With r2SCAN+rVV10, we obtain for methylsilane adsorbed on methylated amorphous SiO2 (a model of SiOCH), with 2.8 Si-CH3 and 1.4 OH per nm² (1.45 nm² cell) (remark: not checked against measurements; one patch of a glass that a learned potential made; the slab may have a lower form) a molecular adsorption energy (negative if bound) of -0.40 eV.

With rev-vdW-DF2//r2SCAN+rVV10, we obtain for bis(ethylcyclopentadienyl)ruthenium adsorbed on a full inhibitor layer of (dimethylamino)trimethylsilane (bound by SiMe3(NMe2) → SiC5H14N* + ½ H2; 2.0 per nm²) on bare W(110) (1.48 nm² cell) (remark: not checked against measurements) a molecular adsorption energy (negative if bound) of -0.58 eV.

With ωB97M-V//r2SCAN+rVV10, we obtain for WOCl4 adsorbed on amorphous Si3N4 with 4.3 NH2 and 4.3 NH per nm² (1.16 nm² cell) (remark: not checked against measurements; includes a surface proton's move; one patch of a glass that a learned potential made; the slab has a lower form) a molecular adsorption energy (negative if bound) of -2.03 eV.

Calculations on (cyclopentadienyl)tris(dimethylamido)hafnium adsorbed on a full inhibitor layer of N,N-dimethylaniline (bound by PhNMe2 → C8H10N* + ½ H2; 1.9 per nm²) on bare Ru(0001) (1.57 nm² cell) with optB88-vdW//r2SCAN+rVV10 (remark: not checked against measurements) yield a molecular adsorption energy (negative if bound) of -0.95 eV.